{"formula": "cubic Si1 Zr1", "sg": "Fm-3m", "xc": "DFT (r2SCAN)", "net magnetic moment μ [μ_B/atom]": 0.00}
{"formula": "rhombohedral B2 Ca1 Ge1 O6", "sg": "R-3", "xc": "hybrid DFT (HSE06)", "net magnetic moment μ [μ_B/atom]": 0.00}
{"formula": "trigonal Sr1 Te5 Zn4", "sg": "P3m1", "xc": "r2SCAN+rVV10", "net magnetic moment μ [μ_B/atom]": 0.00}
{"formula": "tetragonal Ca1 Hf3 N4", "sg": "I4/mmm", "xc": "r2SCAN+rVV10", "net magnetic moment μ [μ_B/atom]": 0.00}
{"formula": "cubic Bi1 Pt1 S1", "sg": "P2_13", "xc": "r2SCAN+rVV10", "net magnetic moment μ [μ_B/atom]": 0.00}
{"formula": "monoclinic Bi1 O6 Ru1 Sr2", "sg": "C2/m", "xc": "r2SCAN+rVV10", "net magnetic moment μ [μ_B/atom]": 0.00}
{"formula": "zinc-blende GaSb", "xc": "DFT (LDA)", "net magnetic moment μ [μ_B/atom]": 0.00}
{"formula": "orthorhombic Ca1 Cu1 Ge3 Sr1", "sg": "Fmmm", "xc": "r2SCAN+rVV10", "net magnetic moment μ [μ_B/atom]": 0.00}